Computed values

## Mg3ZnO4 [Pm-3m], neutral Mg vacancy, 32-atom cell
PBE results
remark: doubtful: the moment doesn't fit the electron count, so bands are partly filled on this k-mesh
theoretical widest gap in the density of states around EF: 2.355 eV
theoretical HOMO-LUMO gap: 0.000 eV

## GST124 (GeSb2Te4), lead substituting for antimony (site 2 of 2) in a sheet, 25% Pb doping
LDA results
theoretical widest gap in the density of states around EF: 0.539 eV
theoretical HOMO-LUMO gap: 0.000 eV

## InScO3 [P6_3/mmc], neutral oxygen monovacancy (3-fold site), calculated in a cell of 30 atoms
B3LYP results
theoretical widest gap in the density of states around EF: 2.138 eV
theoretical HOMO-LUMO gap: 1.440 eV

## SnSr2S4 [Ama2], neutral strontium monovacancy (8-fold site), calculated in a cell of 28 atoms
HSE03 results
theoretical widest gap in the density of states around EF: 3.200 eV
theoretical HOMO-LUMO gap: 0.000 eV

## 2H-SiC [P63mc], neutral C-on-Si antisite, 36-atom cell
HSE06@PBE results
theoretical widest gap in the density of states around EF: 3.193 eV
theoretical HOMO-LUMO gap: 3.193 eV
experimental value: undoped SiC (2H, P63mc): band gap 3.33 eV (indirect, exciton gap)

## InVB2O6 [R-3]
PBE results
theoretical widest gap in the density of states around EF: 2.114 eV
theoretical HOMO-LUMO gap: 0.370 eV

## MnO [R-3m], neutral Mn vacancy, 28-atom cell
r2SCAN results
theoretical widest gap in the density of states around EF: 1.550 eV
theoretical HOMO-LUMO gap: 0.000 eV
experimental value: undoped MnO (manganosite, Fm-3m): band gap 3.6 eV

## AlGa2In3N6 [Cm]
HSE06@PBE results
theoretical widest gap in the density of states around EF: 1.742 eV
theoretical HOMO-LUMO gap: 1.742 eV

## Rh2O3(II)-type alumina
r²SCAN0 results
theoretical widest gap in the density of states around EF: 8.454 eV
theoretical HOMO-LUMO gap: 8.454 eV
experimental value: Al2O3 (phase not stated): band gap 8.8 eV

## NbTaSc2O8 [P2], hafnium substituting for scandium (site 1 of 2), on 1 of 4 sublattice sites
MS2 results
theoretical widest gap in the density of states around EF: 3.749 eV
theoretical HOMO-LUMO gap: 0.000 eV

## ZnMg2O3 [I4/mmm], neutral oxygen monovacancy (next to 5 Mg and 1 Zn), biaxially strained by +0.75% in the (001) plane, cell of 30 atoms
PBE results
theoretical widest gap in the density of states around EF: 2.253 eV
theoretical HOMO-LUMO gap: 2.253 eV

## ZrHf3O8 [Pmm2], neutral hafnium monovacancy (site 2 of 2), calculated in a cell of 24 atoms
HSE06 results
theoretical widest gap in the density of states around EF: 3.513 eV
theoretical HOMO-LUMO gap: 0.824 eV
total spin moment per cell: 4 μ_B
max. atomic spin moment ms: 0.745 μ_B

## Sn2GeSi5 [Cmm2]
HSE06@PBE results
theoretical widest gap in the density of states around EF: 0.659 eV
theoretical HOMO-LUMO gap: 0.659 eV

## tetragonal perovskite barium titanate, neutral titanium on the barium site, calculated in a cell of 40 atoms
SCAN results
remark: doubtful: the moment doesn't fit the electron count, so bands are partly filled on this k-mesh
theoretical widest gap in the density of states around EF: 2.153 eV
theoretical HOMO-LUMO gap: 0.000 eV
experimental value: undoped BaTiO3 (P4mm): band gap 3.25 eV

## Sn2GeSi [P-4m2], neutral silicon on the germanium site, calculated in a cell of 32 atoms
HSEsol results
theoretical widest gap in the density of states around EF: 0.675 eV
theoretical HOMO-LUMO gap: 0.675 eV

## Ge3Si3N8 [R-3m]
LDA results
theoretical widest gap in the density of states around EF: 2.693 eV
theoretical HOMO-LUMO gap: 2.693 eV